Calculations on Sc<sub>4</sub>BBi<sub>2</sub> (I4/mmm, No. 139) with PBEsol yield a mean density of states in a window of roughly ±0.2 eV centred on E<sub>F</sub> of 0.694 states/eV per atom, an arithmetic mean of the Voigt and Reuss shear moduli of 37.03 GPa, a Young's modulus E in the Hill approximation of 94.59 GPa, an elastic constant C<sub>11</sub> of 160.3 GPa, an elastic constant C<sub>12</sub> of 22.88 GPa and an elastic constant C<sub>13</sub> of 25.79 GPa.